When triclinic AgTi$_8$O$_{40}$S$_7$ [P1, no. 1] is calculated with DFT-r2SCAN, the density is 3.01 g/cm³, the energy above competing phases is 113 meV/atom and the cohesive energy is 5.14 eV/atom.
We ran DFT-r2SCAN on orthorhombic FeZrSi [Pnma, no. 62] and found that its density is 6.29 g/cm³, its energy above competing phases is -41 meV/atom, its cohesive energy is 5.71 eV/atom and its states at Fermi level is 0.25 per eV per atom.
We ran r2SCAN+rVV10 on cubic Sn$_3$Mg [Pm-3m, no. 221] and found that its density is 6.28 g/cm³, its energy above competing phases is 146 meV/atom, its cohesive energy is 3.01 eV/atom and its states at Fermi level is 0.34 per eV per atom.
When Dy3CuSnSe7 [P63] is calculated with r2SCAN+rVV10, the density is 7.11 g/cm³ and the energy above competing phases is 13 meV/atom. As measured, it has a density of 7.1505 g/cm³ (hexagonal, calculated from lattice parameters).
When tetragonal Ca$_{26}$HgO$_{54}$ [I4/mmm, no. 139] is calculated with DFT-r2SCAN, the density is 3.59 g/cm³, the energy above competing phases is 112 meV/atom and the cohesive energy is 4.55 eV/atom.
We ran DFT-r2SCAN on Sr4MgFe3O12 [Im-3m] and found that its density is 5.42 g/cm³, its energy above competing phases is -14 meV/atom, its cohesive energy is 5.19 eV/atom and its states at Fermi level is 0.17 per eV per atom.
We ran DFT-r2SCAN on orthorhombic GaHo$_3$S$_6$ [Cmc2$_1$, no. 36] and found that its density is 5.59 g/cm³ and its energy above competing phases is -6 meV/atom.
We ran r2SCAN+rVV10 on cubic Ni$_2$Fe$_3$N [P4$_1$32, no. 213] and found that its density is 8.20 g/cm³, its energy above competing phases is 38 meV/atom, its cohesive energy is 4.99 eV/atom and its states at Fermi level is 0.79 per eV per atom.
When cubic Mg$_2$Si is calculated with DFT-r2SCAN, the density is 2.01 g/cm³, the energy above competing phases is -87 meV/atom and the cohesive energy is 2.90 eV/atom. In experiments on Mg2Si (Fm-3m), the density is 1.94 g/cm³ (cubic, 298 K).
We ran r2SCAN+rVV10 on triclinic Ag$_4$TeSe$_5$ [P-1, no. 2] and found that its density is 6.74 g/cm³, its energy above competing phases is 63 meV/atom and its cohesive energy is 2.90 eV/atom.
We ran DFT-r2SCAN on orthorhombic V$_3$GeN [Cmcm, no. 63] and found that its density is 6.78 g/cm³, its energy above competing phases is 18 meV/atom, its cohesive energy is 5.34 eV/atom and its states at Fermi level is 0.73 per eV per atom.
We ran r2SCAN+rVV10 on KSn3As3 [Pnma] and found that its density is 5.08 g/cm³, its energy above competing phases is -30 meV/atom and its cohesive energy is 3.25 eV/atom.
When orthorhombic TaTi$_3$N$_2$ [Cmcm, no. 63] is calculated with DFT-r2SCAN, the density is 7.76 g/cm³, the energy above competing phases is 64 meV/atom, the cohesive energy is 6.60 eV/atom and the states at Fermi level is 0.40 per eV per atom.
When LaFeGe [P-1] is calculated with DFT-r2SCAN, the density is 6.63 g/cm³, the energy above competing phases is 205 meV/atom, the cohesive energy is 4.58 eV/atom and the states at Fermi level is 0.51 per eV per atom.
We ran DFT-r2SCAN on hexagonal TaYB$_4$ [P6/mmm, no. 191] and found that its density is 8.39 g/cm³, its energy above competing phases is -51 meV/atom, its cohesive energy is 6.93 eV/atom and its states at Fermi level is 0.15 per eV per atom.
When hexagonal GaSr$_3$Na$_3$P$_4$ [P6$_3$mc, no. 186] is calculated with DFT-r2SCAN, the density is 3.11 g/cm³, the energy above competing phases is -24 meV/atom and the cohesive energy is 3.23 eV/atom.